Calculated properties

## magnesium titanate, neutral Mg on the Ti site in a sheet, supercell size: 30 atoms
DFT-PBEsol results
remark: doubtful
VBM depth below vacuum: 5.0 eV

## ScAlO3 in R3c, (11-20) surface, 10.1 Å film
DFT-PBEsol results
VBM depth below vacuum: 6.7 eV

## GeSi4C in P3m1, no. 156, (11-20) facet, slab thickness = 3.6 Å
DFT-PBEsol results
VBM depth below vacuum: 5.0 eV

## As2O3 in Fdd2, sheet, 3 layers
PBE+D3(BJ) results
VBM depth below vacuum: 6.0 eV

## AgAuIn2O4 in P-6m2, (11-20) surface, 4.9 Å film
PBE+D3 results
VBM depth below vacuum: 4.6 eV

## GeBiSbTe4 in R3m, no. 160, atomically thin sheet, 2-layer stack
optB88-vdW results
remark: doubtful
VBM depth below vacuum: 5.4 eV

## HfO2 in P42/nmc, (100) surface, 7.1 Å film
rev-vdW-DF2 results
VBM depth below vacuum: 6.0 eV

## Zn2SeTe in P3m1, no. 156, (11-20) facet, slab thickness = 6.3 Å
HSE06@PBE results
VBM depth below vacuum: 6.2 eV